| formula | symmetry | system | method | remark | result |
|---|---|---|---|---|---|
| loss of C₂H₅ from Al(C₂H₅)₃* to give Al(C₂H₅)₂* + C₂H₅* on Al-terminated θ-CuAl₂(001) already covered by 6.2 C₂H₅ per nm² | - | in-plane cell area 1.46 nm² | RPBE//rev-vdW-DF2 | the surface itself rearranges; the layer rearranges into a higher form than its reference, and a lower one may exist | energy of the transition state relative to the gas-phase reactant 4.82 eV |
| GaAs (F-43m) at a substitutional Te doping level of 8.1×10²⁰ cm⁻³ (As-site dopant fraction x = 3.7%) | - | periodically repeated neutral dopants, lattice constants fixed at the undoped r2SCAN values, no SOC | LAK on r2SCAN geometries | not checked against measurements; the sampled k-points may miss some valleys | Fermi level above the conduction band edge (undoped host with as many electrons in jellium) 0.617 eV |
| polar orthorhombic ZrO₂ (space group 29) with cation-site Ca at 3.12% and compensating O vacancies on 1.56% of the O sublattice | - | (111) film, biaxial strain ε = +2%, one quasi-random cation arrangement in a Zr₃₁CaO₆₃ cell | r2SCAN+rVV10 | not checked against measurements | lattice constant a 5.317 Å; lattice constant b 5.107 Å; lattice constant c 5.132 Å |
| antipolar Pbca polymorph of Hf₀.₅Zr₀.₅O₂ containing 6.25% gadolinium in its cation sublattice and 3.12% fluorine in its anion sublattice | - | zero external stress, random alloy modelled by one Hf₁₅Zr₁₅Gd₂O₆₂F₂ SQS | r2SCAN+rVV10 | not checked against measurements; 4f levels left out | calculated band gap (counting any defect levels) 4.52 eV |
| bulk wurtzite Al0.67Sc0.33N | - | ordered alloy with zigzag chains of the rarer cation, at -2% biaxial strain in its (0001) plane | HSE06 on r2SCAN+rVV10 geometries | not checked against measurements | calculated band gap 4.50 eV |
| the gas-phase reaction VOCl3 + H2O → VOCl2(OH) + HCl | - | - | transition-state theory on ωB97M-V//PBE0-D3(BJ) | not checked against measurements; the barrier from the reactants' complex may be much higher | log10 of the rate per molecule in s⁻¹ under 100 Pa of the co-reactant (200 °C) -3.9; log10 of the rate per molecule in s⁻¹ under 100 Pa of the co-reactant (300 °C) -2.7; log10 of the rate per molecule in s⁻¹ under 100 Pa of the co-reactant (400 °C) -1.8 |
| one Au atom on free-standing graphene with a single C vacancy, at 2% biaxial tension | - | - | r2SCAN+rVV10 | this method missed its lab check | binding energy (at its deepest site, against the free atom, positive if bound) 3.22 eV; energy relative to the free atom (at the transition state for passing through) -1.25 eV; energy relative to bulk Au (at its deepest site) 0.59 eV; energy relative to bulk Au (at the transition state for passing through) 2.56 eV; energy relative to an adatom on the pristine sheet (at its deepest site) -2.68 eV; energy relative to an adatom on the pristine sheet (at the transition state for passing through) -0.71 eV |
| the aqueous cleavage of the Si-O bond of Si(OH)3-OH by F⁻ | - | 3 further explicit waters, etchant at 1 mol/L, associative path | LC-ωPBE-D3(BJ)/SMD//B3LYP-D4 | this method missed its lab check | Gibbs energy barrier at 25 °C (largest rise from the reactants or any minimum reached first) 82.8 kJ/mol; log10 of the Eyring rate per bond in s⁻¹ (25 °C, 1 mol/L of etchant) -1.7 |
| molybdenum impurity at the Σ5 (210)[001] symmetric tilt boundary in fcc rhodium | - | solute coverage 1.24 atoms/nm² | GGA-PBEsol | the same calculation in r2SCAN missed its lab check | segregation energy from its most stable site in bulk Rh (negative if bound) (most stable site) -0.05 eV |
| Gd,Ta-codoped polar orthorhombic ZrO₂ (Pca2₁) with 12.5% Gd and 12.5% Ta on the cation sites | - | zero external stress, single Zr₂₄Gd₄Ta₄O₆₄ SQS cell, concerted ferroelectric switching by O migration across the cation layers via Pbcm | r2SCAN+rVV10 | 4f levels left out | volume per cation site (at the transition state) 33.66 Å³; calculated band gap (at the transition state) 3.96 eV |
| wurtzite-type Al₀.₈₃Sc₀.₁₇N with lutetium substituted on 12.5% of the cation sites | - | fully relaxed, single Al₃₄Sc₈Lu₆N₄₈ SQS, single domain | r2SCAN+rVV10 | not checked against measurements | elastic constant C11 306 GPa; elastic constant C12 150 GPa; elastic constant C13 130 GPa; elastic constant C33 229 GPa; elastic constant C44 101 GPa |
| gas-phase dissociative ionization e⁻ + Cu(PMe3) → Cu⁺ + PMe3 + 2 e⁻ | - | - | r2SCAN-D4//ωB97X-D3(BJ) | not checked against measurements | thermochemical threshold energy at 0 K 9.45 eV |
| gas-phase dissociative electron attachment e⁻ + HfCp2(NH2) → HfCp(NH2)⁻ + Cp | - | - | B2GP-PLYP-D3(BJ)//ωB97X-D3(BJ) | not checked against measurements; spin-contaminated | thermochemical threshold energy at 0 K 4.58 eV |
| dissociation of adsorbed SiH₃OC(CH₃)(CHC(CH₃)(O)) into acac* and SiH₃* on Ni(111) | - | acac: acetylacetonate | RPBE//rev-vdW-DF2 | the path may rise further; it probably has a faster way to split; only an estimate, as no saddle converged | energy of the transition state relative to the gas-phase reactant 0.70 eV |
| the gas-phase ligand exchange WOF4 + Si2H6 → WH(O)F3 + SiH3SiH2F | - | - | transition-state theory with Eckart tunneling on r2SCAN-D4//ωB97X-D3(BJ) (ωB97X-V for some structures) | not checked against measurements | log10 of the rate constant in cm³ molecule⁻¹ s⁻¹ (100 °C, high-pressure limit) -25.7; log10 of the rate constant in cm³ molecule⁻¹ s⁻¹ (200 °C, high-pressure limit) -23.2; log10 of the rate constant in cm³ molecule⁻¹ s⁻¹ (300 °C, high-pressure limit) -21.6; log10 of the rate constant in cm³ molecule⁻¹ s⁻¹ (400 °C, high-pressure limit) -20.5 |
| substitutional H at the O site in amorphous HfO₂ between two Pt(111) electrodes | - | 1.9 Å from the outermost electrode layer at interface 1, site with 2 Hf + 1 Pt nearest neighbours, areal density 9.9×10¹³ cm⁻² | LAK | one site in one model; the defect moves or rebonds away from this site; run without spin | number of Bader electrons that the electrode gains from the defect 1.47; Bader charge of the H atom 0.53 e |
| polar o-phase of Hf₀.₅Zr₀.₅O₂ (space group Pca2_1) doped with W at 6.25% of cation sites and charge-balanced by vacancies on 3.12% of cation sites | - | stress-free cell, one SQS of composition Zr₁₅Hf₁₄W₂O₆₄, uniform +P to -P reversal, polar ↔ spacer layers | r2SCAN+rVV10 | this method missed its lab check; another path to the same state is lower; real films switch at far lower fields | intrinsic coercive field from the path's steepest slope (forward) 13.5 MV/cm; intrinsic coercive field from the path's steepest slope (backward) 13.3 MV/cm |
| GaN with Si₃N₄ films on its polar faces | - | N atom (bonded to 3 Si at 1.74 to 1.78 Å; 2.9 Å from the defect's centre; 4.2 Å into the amorphous Si3N4 from the interface at the Ga face (0001) of GaN) at an N vacancy (charge 0; spin moment 1 μB; 5.1 Å into the amorphous Si3N4 from the interface at the Ga face (0001) of GaN) in a stack | HSE06 ΔSCF | atoms' shifts narrowly missed their lab check; one small model of the interface; the mean of any spin-split line; includes a wider rearrangement of the stack; atoms move off their sites | core-level N 1s binding-energy shift (relative to the same atom without the defect) 0.04 eV |
| aqueous cleavage of the Si-Ge bond of Si(OSiH3)3-GeH3 (a cluster model of SiGe under its native oxide) by F⁻ | - | extra explicit waters: 3, etchant: 1 M, mechanism: associative | PBE0-D3(BJ)/SMD//B3LYP-D4 | this method missed its lab check | Gibbs energy of the fourth transition state relative to the separated reactants (H transfer, 25 °C) 47.3 kJ/mol; Gibbs energy of the product complex relative to the separated reactants (25 °C) -47.8 kJ/mol |
| gas-phase reaction MoOF4 + SiH(NH2)3 → MoH(O)F3 + SiF(NH2)3 | - | second reactant: a molecular model of a hydride on nitride; surface modeled: silicon nitride | transition-state theory with Eckart tunneling on PW6B95-D3(BJ)//ωB97X-D3(BJ) | not checked against measurements; another of the model's groups binds in the highest saddle, which may lie too low | log10 of the rate constant in cm³ molecule⁻¹ s⁻¹ (100 °C, high-pressure limit) -17.5; log10 of the rate constant in cm³ molecule⁻¹ s⁻¹ (200 °C, high-pressure limit) -17.3; log10 of the rate constant in cm³ molecule⁻¹ s⁻¹ (300 °C, high-pressure limit) -17.1; log10 of the rate constant in cm³ molecule⁻¹ s⁻¹ (400 °C, high-pressure limit) -17.0 |
| the reaction SiF3N(CH3)2* → SiF2N(CH3)2* + F* on Si-terminated NbSi2(10-12) | - | - | harmonic transition-state theory on RPBE//rev-vdW-DF2 | the saddle has no imaginary mode on a rigid slab; the surface itself rearranges; DFT didn't follow the whole path | log10 of the backward rate constant in s⁻¹ (300 °C, per site at unit coverages) 0.5; log10 of the reaction probability per collision from the gas (300 °C) -16.7 |
| gas-phase dissociative ionization e⁻ + BeMe2 → BeMe + CH3⁺ + 2 e⁻ | - | - | PBE0-D3(BJ)//ωB97X-D3(BJ) | not checked against measurements | thermochemical threshold energy at 0 K 13.84 eV |
| TiHF₂⁺ → F⁺ + TiHF in the gas phase | - | - | ωB97M-V//ωB97X-D3(BJ) | not checked against measurements | dissociation energy at 0 K 14.71 eV |
| diamond cubic Si | Fd-3m | Ge on Si's site next to N on Si's site, charge 0, spin 1/2, about C3v symmetry, nucleus: N with 3 Si at 1.84 Å, part of the defect, 3.09 Å from the atom with the most spin | HSE | sensitive to the k-mesh | isotropic ¹⁴N hyperfine coupling a 37.4 MHz; axial ¹⁴N hyperfine coupling b (A∥ = a + 2b) 2.35 MHz; quadrupole coupling eQVzz/h of ¹⁴N -3.07 MHz; field-gradient asymmetry η 0.00; net spin on the atom (in its Voronoi cell) 0.076 electrons; net s spin on the atom (in its PAW sphere) 0.012 electrons |
| the reaction chain-C6* → CCCC* + C2* on Si-terminated MnP-type RhSi(011) (axes b < a < c) | - | chain-C6: a chain of bare carbon atoms | rev-vdW-DF2 | not checked against measurements | reaction energy (each species adsorbed separately) 0.61 eV |
| Si–N bond rupture upon H₃PO₄ attack on the silicon nitride model compound Si(NH₂)₂F-NHSiH₃ in aqueous media | - | 1 further explicit water, etchant at 1 mol/L, associative path | ωB97M-V/SMD//B3LYP-D4 | this method missed its lab check; the change with temperature is unreliable; probably overstates the barrier, as another protonated group would leave first; ωB97M-V's Si-N barriers are far below those from measured etch rates | Gibbs energy barrier at 80 °C (largest rise from the reactants or any minimum reached first) 29.3 kJ/mol; log10 of the Eyring rate per bond in s⁻¹ (80 °C, 1 mol/L of etchant) 8.5; Gibbs energy barrier at 160 °C (largest rise from the reactants or any minimum reached first) 37.6 kJ/mol; log10 of the Eyring rate per bond in s⁻¹ (160 °C, 1 mol/L of etchant) 8.4 |
| tetragonal P42/nmc phase of Hf₀.₅Zr₀.₅O₂ with Gd (6.25% of cation sites) and Ce (3.12% of cation sites), charge-balanced by vacancies on 1.56% of the O sublattice | - | zero external stress, random alloy modelled by one Zr₁₅Hf₁₄Gd₂CeO₆₃ SQS | r2SCAN+rVV10 | not checked against measurements | shortest edge of the pseudocubic cell 5.102 Å; middle edge of the pseudocubic cell 5.121 Å; longest edge of the pseudocubic cell 5.175 Å |
| reaction Mo(CH2CHCH2)Cp(CO)* → Mo(CH2CHCH2)(CO)* + (Cp)* on Mo(321) | - | - | optB88-vdW//rev-vdW-DF2 | this method puts whole depositions too far uphill | reaction energy (each species adsorbed separately) -0.85 eV |
| amorphous In-Ga-O with In:Ga = 1:1 | - | Ga atom (bonded to 4 O; to 5 O without the defect; 2.72 Å from the defect) at an O vacancy (charge 0; the missing O was bonded to 1 In and 3 Ga; nearest metals In at 1.5 Å, Ga at 1.6 Å, Ga at 2.7 Å, Ga at 2.7 Å and Ga at 3.1 Å) | r²SCAN | not checked against measurements; a learned potential made the glass; includes a lasting rearrangement of the glass; with the core hole its sign may differ | initial-state Ga 1s binding-energy shift (relative to its element's mean in the defect-free film) 0.19 eV; initial-state Ga 1s binding-energy shift (relative to the same atom without the defect) 0.07 eV |
| the gas-phase reaction HfCp(OiPr)3 → HfCpH(OiPr)2 + Me2CO | - | - | transition-state theory on PBE0-D3(BJ) | not checked against measurements; the saddle lies below the separated products | log10 of the high-pressure rate constant in s⁻¹ (200 °C) -8.8; log10 of the high-pressure rate constant in s⁻¹ (300 °C) -4.9; log10 of the high-pressure rate constant in s⁻¹ (400 °C) -2.1 |
| threefold-coordinated Ge atom with one dangling bond and three O neighbours, near the interface between GeO₂ and Ge(001) | - | 3.7 Å into the amorphous GeO2 from interface 2, total charge 0, reaction: Ge• + NH3 → Ge-NH2 + H | RPBE | one path at one site in one model; the bonds that change differ from those named; an end point may not be fully relaxed; the end is hardly a minimum; the products have a lower arrangement; no saddle lies above both ends; not checked against measurements | reverse barrier 0.00 eV |
| gas-phase reaction Zr(nPr)Cl3 → ZrCl3 + nPr | - | - | r2SCAN-D4//PBE0-D3(BJ) | not checked against measurements | bond dissociation enthalpy at 298 K 262.8 kJ/mol |